First-principles data

Calculations on FeSe (P63/mmc) with LDA yield a net spin moment of 0.96 Bohr magnetons per atom.
Calculations on ordered FeTa2S2.5Se2.5 (Cm, monoclinic) (spin-polarized, FM) with PBE+D3(BJ) yield a net spin moment of 0.10 Bohr magnetons per atom.
With PBE+D3(BJ), we obtain for ReW2NbSe8 (P3m1, trigonal) (sheared by +1.5% between the [11-20] and [1-100] axes) a net spin moment of 0.04 Bohr magnetons per atom.
Calculations on SnRuSr2O6 (I4/m, tetragonal) with SCAN yield a net spin moment of 0.00 Bohr magnetons per atom.
With r2SCAN, we obtain for MnPbCl6 (Pmma, orthorhombic) a net spin moment of 0.49 Bohr magnetons per atom.
Calculations on LiCdNiF6 (P-31c) with r2SCAN yield a net spin moment of 0.00 Bohr magnetons per atom.
With WC, we obtain for CuCo (P-6m2, hexagonal) ([11-20] axis strained uniaxially by +1%) a net spin moment of 0.77 Bohr magnetons per atom.
Calculations on Fe4MgCaO8 (Pmn2_1, orthorhombic) with PBE+U yield a net spin moment of 0.00 Bohr magnetons per atom.
Calculations on FeRuBi2O6 (R3, rhombohedral) (sheared by +4.5% between the [1-100] and [0001] axes) with PBEsol yield a net spin moment of 0.39 Bohr magnetons per atom.
With r2SCAN, we obtain for CrCuNa4F8 (P4/mmm, tetragonal) a net spin moment of 0.32 Bohr magnetons per atom.
With PBEsol, we obtain for SnMn3 (P6_3/mmc, hexagonal) a net spin moment of 1.25 Bohr magnetons per atom.
With WC, we obtain for Fe2PtNi (Pmmm) (+0.8% biaxial strain in the (010) plane) a net spin moment of 1.60 Bohr magnetons per atom.